DFT results

the fourth transition state in the aqueous cleavage of the B-N bond of B(NH2)(OH)-NHB(NH2)2 (a cluster model of boron nitride) by HF, 3 further explicit waters, etchant at 1 mol/L, associative path; at this point: B-N breaks; B3LYP-D4/C-PCM; length of the B–N bond to the leaving group: 2.146 angstrom; imaginary frequency (absolute value): 258 cm-1